First-principles data

Compound & Space group & System & Functional & Remark & Result \\
\hline
AgCuAl2Se4 & Amm2 & - & LDA & - & calculated band gap 0.46 eV \\
AlIn5As6 & P31m, no. 157 & neutral V_As (site 3 of 3), 36-atom supercell, referenced to the pure elements & r2SCAN+D3(BJ)-ATM & doubtful & formation energy 2.80 eV \\
Cu5AgPd2 & I4/mmm, no. 139 & - & AM05 & - & density of states within about 0.4 eV of the Fermi level 0.336 states/eV per atom \\
LaMg5Sr4(110) surface & P4/mmm, no. 123 & 5.7 Å thick layer & HSE12s & - & work function 2.78 eV \\
CdPb2S3(001) surface & Immm, no. 71 & 12.1 Å thick layer & LAK & - & calculated smallest direct gap 1.991 eV \\
Ti2NbC3(10-10) surface & P-3m1, no. 164 & 10.7 Å thick layer & PBEsol & - & calculated band gap 0.00 eV \\
SrMg5Pd2 & Immm & (010) surface, 4.1 Å film & r2SCAN & - & mean distance to the nearest neighbour 2.749 Å; distance between the film's outermost nuclei 2.870 Å; shortest distance between two atoms 2.592 Å \\
In2SrI4 & C2/m, no. 12 & - & PBEsol & - & volume 41.1 Å³/atom \\
PbIn2CaBr6 & R3, no. 146 & neutral V_In (site 1 of 2), 30-atom supercell, referenced to the pure elements & r2SCAN & - & formation energy 1.20 eV \\
Pb2SeTe & I41/amd & (100) surface, 15.7 Å film & LDA & doubtful: it includes the strain energy of another functional's geometry & surface energy 0.29 J/m2 \\
CuAu-ordered AlCuSe2 & - & Zn_Cu, 1 out of 8 & rVV10 & doubtful: the moment doesn't fit the electron count, so bands are partly filled on this k-mesh & net spin moment of the cell 0.883 μB; largest spin moment on one atom 0.056 μB \\
ZrTa5Mo6 & Immm & (001) surface, 20.4 Å film & PBEsol & - & surface energy 2.95 J/m2 \\
SrCsCl3(100) surface & P4/mbm, no. 127 & 11.6 Å thick layer & HSE12s & - & calculated band gap 5.99 eV \\
Al5Y4La(110) surface & P4/mmm, no. 123 & 10.2 Å thick layer & HSE06 & - & calculated band gap 0.00 eV \\
Cu2NiCo4 & R-3m, no. 166 & - & PET-OMat-S (machine-learned potential) & - & shear modulus (Hill average) 82.02 GPa; Young's modulus (Hill average) 213.2 GPa; elastic constant C11 321.3 GPa; elastic constant C12 122.6 GPa; elastic constant C13 93.29 GPa; elastic constant C33 334.1 GPa \\
Zn4Ba8N4SbAs2P & Cm, no. 8 & - & HSE06 & - & density 5.369 g/cm³; mean distance to the nearest neighbour 2.360 Å; lattice constant a 14.44 Å; lattice constant b 8.429 Å; lattice constant c 9.735 Å; β of the conventional cell 116.2 ° \\